Computed values

underdense amorphous InGaZnO4 of density 4.75 g/cm³, O atom (bonded to 1 Ga and 2 Zn at 1.81 to 1.92 Å) (the lower in coupling of 2 such), sample 4, generated by quenching, no defect introduced; HSE06 on r2SCAN geometries (remark: such values missed their lab check; a learned potential made the glass); oxygen-17 quadrupolar coupling C_Q: 4.04 MHz
amorphous In-Ga oxide (In:Ga = 2:1), O atom (bonded to 2 In and 1 Ga; 3.82 Å from the defect) at an O vacancy (charge 0; the missing O was bonded to 1 In and 2 Ga; nearest metals In at 1.7 Å, Ga at 1.8 Å, Ga at 2.5 Å, Ga at 3.3 Å and In at 3.4 Å); DFT-r2SCAN (remark: such values missed their lab check; a learned potential made the glass; includes a lasting rearrangement of the glass); oxygen-17 quadrupolar coupling C_Q: 5.57 MHz; asymmetry parameter η of the electric field gradient tensor: 0.21
amorphous indium gallium zinc oxide with an atomic ratio of In:Ga:Zn = 1:1:4, O atom (bonded to 1 In and 2 Zn; 2.59 Å from the defect) at interstitial H (charge -1; as H on metal; nearest metals Zn at 1.7 Å, Zn at 1.7 Å, In at 2.8 Å, Ga at 3.0 Å and Zn at 3.4 Å); LAK on r2SCAN geometries (remark: such values missed their lab check; a learned potential made the glass; usually not the lowest form at this charge); oxygen-17 quadrupolar coupling C_Q: 3.61 MHz
amorphous In-Ga-Zn oxide (In:Ga:Zn = 2:1:1), O atom (bonded to 1 In, 1 Ga and 2 Zn; 2.70 Å from the defect) at interstitial H (charge -1; as a hydroxyl; nearest metals Ga at 2.3 Å, Ga at 2.4 Å, Zn at 2.6 Å, Zn at 2.6 Å and Zn at 2.6 Å); HSE06 on r2SCAN geometries (remark: such values missed their lab check; a learned potential made the glass; it may ionize in a larger cell; metals trap two of the electrons, and in HSE06 such forms are almost never as stable as charge +1; the sign means little, as η is near 1); oxygen-17 quadrupolar coupling C_Q: 4.01 MHz
amorphous In-Ga-Zn oxide (In:Ga:Zn = 1:3:2), O atom (bonded to 3 In and 1 Ga; 3.92 Å from the defect) at an O vacancy (charge 0; the missing O was bonded to 1 In and 3 Ga; nearest metals Ga at 1.4 Å, Ga at 1.5 Å, Ga at 2.4 Å, In at 2.4 Å and Ga at 3.2 Å); DFT-r2SCAN (remark: such values missed their lab check; a learned potential made the glass); oxygen-17 quadrupolar coupling C_Q: 2.83 MHz; asymmetry parameter η of the electric field gradient tensor: 0.79
amorphous indium zinc oxide with an atomic In:Zn ratio of 1:3, O atom (bonded to 1 In and 3 Zn; 2.78 Å from the defect) at interstitial H (charge -1; as H on metal; nearest metals Zn at 1.6 Å, Zn at 1.7 Å, In at 2.7 Å, Zn at 2.7 Å and In at 2.8 Å); HSE06 on r2SCAN geometries (remark: such values missed their lab check; a learned potential made the glass; usually not the lowest form at this charge); oxygen-17 quadrupolar coupling C_Q: -3.48 MHz
amorphous In-Ga-Zn oxide (In:Ga:Zn = 1:1:2), O atom (bonded to 2 In and 1 Zn; 2.78 Å from the defect) at interstitial H (charge -1; as H on metal; nearest metals In at 1.8 Å, In at 1.9 Å, Zn at 2.2 Å, Zn at 2.9 Å and Zn at 3.2 Å); DFT-r2SCAN (remark: such values missed their lab check; a learned potential made the glass; usually not the lowest form at this charge; includes a lasting rearrangement of the glass); oxygen-17 quadrupolar coupling C_Q: 4.72 MHz; asymmetry parameter η of the electric field gradient tensor: 0.68
amorphous indium gallium zinc oxide with an atomic ratio of In:Ga:Zn = 2:3:1, O atom (bonded to 1 In, 1 Ga and 1 Zn at 1.82 to 2.13 Å), sample 1, generated by quenching, no defect introduced; DFT-r2SCAN (remark: such values missed their lab check; a learned potential made the glass); oxygen-17 quadrupolar coupling C_Q: 4.84 MHz; asymmetry parameter η of the electric field gradient tensor: 0.68